Calculated properties

Q: What does DFT-HSE06 give for a film, in (11$\bar{2}$0) orientation, of SrCu (with a thickness of about 8 Å)?
A: The theoretical bandgap is 0.00 eV.

Q: What does DFT-r2SCAN give for CuAgHgSnS$_2$Se$_2$ (P1, no. 1)?
A: The theoretical bandgap is 0.00 eV.